First-principles data

compound & space group & case & theory & remark & result \\
\hline
Pu2C3-type yttrium sesquicarbide & - & - & PBEsol & - & energy of formation -0.34 eV/atom \\
RuCo3Si8 & C2/m & at 1.5 GPa & PBEsol & - & lattice constant a 12.57 Å; lattice constant b 3.766 Å; lattice constant c 6.629 Å; density 5.372 g/cm³; mean distance to the nearest neighbour 2.298 Å; shortest distance from Co to its first shell of neighbours 2.274 Å \\
HfTi3O8 & Cmmm & with the lattice vectors of GeTi3O8 & PBEsol & - & lowest optical phonon at the zone centre (negative if imaginary) 27.91 cm⁻¹; mean electronic relative permittivity 6.946 \\
FeCoPtNi & Pmmm & - & PET-OMat-S (machine-learned potential) & - & shear modulus (Hill average) 96.55 GPa; Young's modulus (Hill average) 245.4 GPa \\
CuO & P42/mmc & - & PBE+D3(BJ) & - & density of states within about 0.2 eV of the Fermi level 0.546 states/eV per atom; mean Fermi velocity 3.024 10⁵ m/s \\
CdHgSeTe & Pmm2 & - & PBE & - & lattice constant a 4.559 Å; lattice constant b 4.564 Å; lattice constant c 6.419 Å; density 6.462 g/cm³; mean distance to the nearest neighbour 2.756 Å \\
AuIn & Cmmm & pressure: 1.5 GPa & PBEsol & - & density of states within about 0.2 eV of the Fermi level 0.257 states/eV per atom; mean Fermi velocity 13.49 10⁵ m/s \\
Na2ZnSnO4 & P-1 & - & PBEsol & doubtful & hole mass (harmonic mean over directions) 2.801 m_e \\
In7PAs5Sb & R3m & - & TPSS & - & theoretical band gap 0.00 eV \\
ReFe9 & P-6m2 & - & PET-OMat-S (machine-learned potential) & - & shear modulus (Hill average) 88.32 GPa; Young's modulus (Hill average) 216.7 GPa; elastic constant C11 302.8 GPa; elastic constant C12 137.8 GPa; elastic constant C13 21.99 GPa; elastic constant C33 252.3 GPa \\
Ni2PAsSe6 & Cm & - & LDA & doubtful: it includes the strain energy of another functional's geometry & energy of formation -0.13 eV/atom \\
Mg2ZnO3 & C2/m & under biaxial strain of -3% in the (010) plane, other dimensions fixed & PBEsol & - & hole mass (harmonic mean over directions) 1.293 m_e; energy relative to the unstrained cell 23.37 meV/atom; mean in-plane stress, positive in tension -13.80 GPa \\